crystal	symmetry	case	theory	remark	result
hydroxylated β-Ga$_{2}$O$_{3}$(010) surface (5.8 terminal OH nm⁻², 5.8 bridging OH nm⁻²)	-	reaction O-InMe(dmp)* + H2O → O-In(OH)(dmp)* + CH4 (co-reactant's ligand exchange; following O-H* + InMe2(dmp) → O-InMe(dmp)* + CH4; the grafted In is bonded to two OH of the surface; dmp = 3-dimethylaminopropyl), surface supercell of 1.37 nm²	HSE06-D3(BJ)//r²SCAN+rVV10	r2SCAN+rVV10 missed its lab check on barriers; a higher saddle may lie on the way; the barrier may be largely the molecule's release from another site	energy barrier measured from the adsorbed state 1.49 eV; ΔE‡ measured from the infinitely separated reactants 0.74 eV; E$_{a}$,rev (from adsorbed products) 1.61 eV
interstitial O near the interface of amorphous HfO2 on amorphous InGaZn4O7	-	5.1 Å into the amorphous InGaZn4O7 from interface 2, bonded to 2 Ga + 2 Zn at charge 0, bonded to 2 Ga + 2 Zn at charge -2	DFT-r2SCAN	one site in one model; the defect moves or rebonds away from this site; the same calculation in HSE06 missed its lab check	spacing of the (q/q−1) and (q+1/q) charge transition levels, U_eff = ε(q/q−1) − ε(q+1/q), at q = -1 -0.26 eV
ordered In$_{0.5}$Al$_{0.5}$P	P$\bar{4}$m2, tetragonal	Li$_{i}$ center	HSE06 + a hydrogenic model with r²SCAN's band mass	a lower state may be missing; this method missed its lab check	(+/0) thermodynamic transition level above the valence band edge 2.22 eV; (+/0) thermodynamic transition level below the conduction band edge 0.05 eV
cubic GaP	-	nearest-neighbor Te$_{P}$–V$_{Ga}$ pair, charge -1, spin 1/2, about Cs symmetry, nucleus: Ga with 4 P at 2.35 to 2.38 Å, 2.35 Å from the atom with the most spin, mean of 2 alike	DD-PBE0 on HSE06 geometries	-	spin-up minus spin-down electron count in the atom's Voronoi cell 0.010 electrons
wurtzite AlN	P63mc	Os on Al's site, charge +3, spin 1, about C3v symmetry, nucleus: N with 1 Os at 1.86 Å and 3 Al at 2.00 to 2.03 Å, 1.86 Å from the atom with the most spin, mean of 3 alike	DD-PBE0 on HSE06 geometries	-	isotropic part of the nitrogen-14 hyperfine tensor 0.28 MHz; ¹⁴N anisotropic hyperfine constant b (A∥ = a + 2b) -2.39 MHz; ¹⁴N quadrupole coupling constant e²qQ/h 1.74 MHz; spin-up minus spin-down electron count in the atom's Voronoi cell 0.140 electrons
baddeleyite-type HfO$_{2}$	-	nearest-neighbor Y$_{Hf}$–V$_{O}$ pair, charge -1, on the O site with 3 Hf at 2.04 to 2.14 Å, atom: Y with 6 O at 2.16 to 2.40 Å, part of the defect	PBEsol ΔSCF on r²SCAN geometries	such values missed their lab check, which had only other elements	Y 3d binding energy minus that of yttrium substituting for hafnium in charge state -1 -0.22 eV
SiCl$_{2}$N(CH$_{3}$)$_{2}$_ad → N(CH$_{3}$)$_{2}$_ad + SiCl$_{2}$_ad on NiSi(010) (Ni/Si-term., b < a < c)	-	-	optB88-vdW//rev-vdW-DF2	not checked against measurements	reaction energy relative to isolated adsorbed species, without coadsorbate interactions -0.28 eV
free-standing Hf$_{0.5}$Zr$_{0.5}$O$_{2}$ slab (parent phase: polar orthorhombic Pca21, orientation: (001), cation layers: 6)	-	polar c axis, alternate Hf and Zr layers, under -3% biaxial strain, OH⁻/H⁺ capping, 1 of each per 25 Å² cell, OH⁻ on the positive face and H⁺ on the negative face	r²SCAN+rVV10	not checked against measurements; rough, as the bare film leaves this phase	ΔE per surface charge pair added by H$_{2}$O uptake, vs. the bare slab (negative if favorable) -0.463 eV
bare Cu(111)	-	surface Cu atom (bonded to H and 9 Cu; 0.1 Å above the adsorbate-free surface's top heavy atom; one of 3 alike) beside the adsorbed product of the step BH3 → BH2* + H*, coverage 1.14 per nm²	r²SCAN on r²SCAN+rVV10 geometries	the product may have lower forms	Bader charge on Cu in the ground state 0.07 e; Cu Bader charge (core-hole state, incl. hole charge) 0.56 e; difference between the highest and lowest initial-state Cu 2p3/2 shifts of like atoms 0.09 eV
Zr(CH3)Cp2Cl adsorbed on Al-terminated D023-ZrAl3(110)	-	-	RPBE//rev-vdW-DF2	the same calculation in rev-vdW-DF2 missed its lab check	formation energy referenced to solid Zr and gas-phase CH$_{4}$, HCl and H$_{2}$ 10.45 eV
amorphous Ga-Zn oxide (Ga:Zn = 1:2)	-	O atom (bonded to 1 Ga and 3 Zn; 3.75 Å from the defect) at an O vacancy holding one H (charge -1; as H on metal; the missing O was bonded to 1 Ga and 3 Zn; nearest metals Zn at 1.8 Å, Zn at 1.9 Å, Ga at 2.3 Å, Zn at 2.4 Å and Zn at 3.3 Å)	HSE06 on r²SCAN geometries	such values missed their lab check; a learned potential made the glass; metals trap two of the electrons, and in HSE06 such forms are almost never as stable as charge +1; includes a lasting rearrangement of the glass	nuclear quadrupole coupling constant C_Q of ¹⁷O 2.81 MHz
Si$_{0.5}$Ge$_{0.5}$(100)-2×1 with 1 ML of Cl (one on every dimer atom)	-	surface Si atom (bonded to Cl and Ge, and to F and Cl of the adsorbate; 0.1 Å above the adsorbate-free surface's top heavy atom) beside reacted ClF3 (split into Cl (on Si) and 3 × F (on Si)), θ = 0.82 nm⁻²	PBEsol ΔSCF on r²SCAN+rVV10 geometries	one random arrangement of the alloy; other products may be lower	binding energy E$_{b}$ of the silicon 2p3/2 level with respect to the vacuum level of the surface without adsorbates (calibrated to one measured line) 107.93 eV; Si 2p3/2 binding energy shift relative to the substrate peak 2.57 eV
ZnF$_{2}$(110)	-	ligand transfer F* + GeCl4 → Cl* + GeFCl3, which hands Cl to a top Zn atom (originally bonded to 5 F), cell area 1.65 nm²	ωB97M-V//r²SCAN+rVV10	not checked against measurements	reactant adsorption energy before reaction (negative means binding) -0.79 eV; reaction energy at infinite separation of both reactants and products -0.01 eV; reaction energy with products still adsorbed, relative to the separated reactants -0.56 eV; desorption energy of the volatile product 0.55 eV; E$_{rxn}$ for the most stable form of the surface found, isolated reactants to isolated products -0.19 eV
wurtzite GaN	P6$_{3}$mc, hexagonal	nearest-neighbor Mn$_{Ga}$–Sn$_{Ga}$ pair, charge +1, spin 2, about C1 symmetry, nucleus: Ga with 4 N at 1.92 to 1.96 Å, 3.26 Å from the atom with the most spin	DFT-HSE06	-	⁶⁹Ga quadrupolar coupling constant C$_{Q}$ 10.8 MHz; quadrupole asymmetry parameter 0.70; spin-up minus spin-down electron count in the atom's Voronoi cell 0.013 electrons; atomic s spin population ρ$_{s}$ (PAW sphere) 0.004 electrons; net p-electron spin within the atom's projector augmented-wave sphere 0.006 electrons; integrated d spin density inside the atomic PAW sphere 0.003 electrons
ZrSiO$_{4}$	I4$_{1}$/amd, tetragonal	nearest-neighbor V$_{Si}$–H$_{i}$ pair, charge -3, C1 but nearly Cs symmetry, local vibrational mode: the only one, mainly a stretch of O-H	RPBE at r²SCAN's lattice	-	harmonic frequency ω 3245 cm^-1
gaseous AsI2	-	name: arsenic diiodide	G0W0@ωB97X-D3(BJ)//ωB97X-D3(BJ)	not checked against measurements	binding energy of occupied level 1, counted from the highest, with levels of like energy grouped 8.3 eV; binding energy of occupied level 2, counted from the highest, with levels of like energy grouped 9.6 eV; binding energy of occupied level 3, counted from the highest, with levels of like energy grouped 9.9 eV; binding energy of occupied level 4, counted from the highest, with levels of like energy grouped 10.2 eV; binding energy of occupied level 5, counted from the highest, with levels of like energy grouped 10.7 eV; binding energy of occupied level 6, counted from the highest, with levels of like energy grouped 11.6 eV
cubic Y2O3	Ia-3	Ca on Y's site next to N on O's site, charge +2, spin 1, on the Y site with 6 O at a mean 2.28 Å, about C1 symmetry	r²SCAN on HSE06 geometries	-	sum of Ca atomic spin populations 0.02 electrons; sum of N atomic spin populations 1.29 electrons; sum of O atomic spin populations 0.65 electrons; sum of Y atomic spin populations 0.04 electrons
amorphous Si$_{2}$N$_{2}$O surface with 1.7 NH$_{2}$/nm², 3.4 OH/nm² and 3.4 NH/nm²	-	etch step (*N)(*O)2SiF + HF(g) → (*O)2SiF2 + *NH (HF breaking the Si-N back bond, with a neighbouring group of the surface as the proton's relay), reacting Si with initial Si–F 1.59 Å, Si–O 1.62 and 1.62 Å and Si–N 1.70 Å, 1.70 Å bond cleaved, 1.18 nm² supercell	r²SCAN+rVV10	not checked against measurements; one patch of a glass that a learned potential made; one site of one small amorphous model; the surface is metastable, as it has a lower form	E$_{ads}$ of the reactant (negative if bound) -0.83 eV
tetragonal BaTiO3	P4mm	Li on Ba's site, in the growth that favours it most, with chemical potentials relative to the elements of -3 eV for Li and -5.78 eV for Ba	r²SCAN with HSE06 band edges	the perfect host is probably unstable at 0 K; not checked against measurements	defect formation energy ΔH$_{D}$,q (q = +1, E$_{F}$ = E$_{V}$) 1.85 eV; defect formation energy ΔH$_{D}$,q (q = -1, E$_{F}$ = E$_{V}$) 2.84 eV; midgap formation energy 1.19 eV
Rh(111) (clean)	-	band of the symmetric Rh-C stretch of C bonded to O and three Rh (mixed with the motion of the slab's own bonds; one mode per cell) at the reacting site after the step Ni(CO)4 → Ni(CO)3* + CO*, simulation cell of 1.0 nm²	rev-vdW-DF2	the product may have lower forms	bond length averaged over the stretching bonds 2.076 Å
the aqueous cleavage of the Si-Br bond of Si(SiH3)3-Br (a cluster model of silicon after a halogen's etch) by H3PO4	-	3 further explicit waters, etchant at 1 mol/L, associative path	LC-ωPBE-D3(BJ)/SMD//B3LYP-D4	this method missed its lab check; the change with temperature is unreliable	decadic logarithm of the Eyring–Polanyi rate per bond in s⁻¹ at 80 °C with etchant at 1 mol dm⁻³ 7.0; decadic logarithm of the Eyring–Polanyi rate per bond in s⁻¹ at 160 °C with etchant at 1 mol dm⁻³ 6.3
amorphous In-Ga-Zn oxide (In:Ga:Zn = 2:1:1)	-	O atom (bonded to 1 In, 1 Ga and 1 Zn; 3.14 Å from the defect) at an O vacancy with one H 2.9 Å away (charge -1; as H on metal; the missing O was bonded to 2 In, 1 Ga and 1 Zn; the metals nearest to the vacant site are Ga at 1.6 Å, In at 1.9 Å, Zn at 2.3 Å, In at 2.3 Å and Zn at 3.0 Å)	LAK on r²SCAN geometries	such values missed their lab check; a learned potential made the glass; it may ionize in a larger cell; metals trap two of the electrons, and in HSE06 such forms are almost never as stable as charge +1	nuclear quadrupole coupling constant C_Q of ¹⁷O 5.13 MHz
SrF$_{2}$(111)	-	reaction Sr* + F* + NH3(g) → Sr(NH2)* + HF(g) at a top Sr atom (originally bonded to 7 F), cell area 1.29 nm²	rev-vdW-DF2//r²SCAN+rVV10	not checked against measurements	reaction energy of ligand uptake 1.98 eV
solution-phase Si-Si bond oxidation of SiHF$_{2}$-SiH$_{3}$ (Si cluster model, oxidizer: H$_{2}$SO$_{5}$, solvent: water)	-	3 extra waters included explicitly, relative to the preassociated etchant at 1 M, multistep oxidation path	LC-ωPBE-D3(BJ)/SMD//B3LYP-D4	this method missed its lab check; in ωB97M-V/SMD it lies below a neighboring minimum, so is no barrier from that side	ΔG‡(TS1) vs. separated reactants (Si–O formation + H transfer, 25 °C) 43.2 kJ mol⁻¹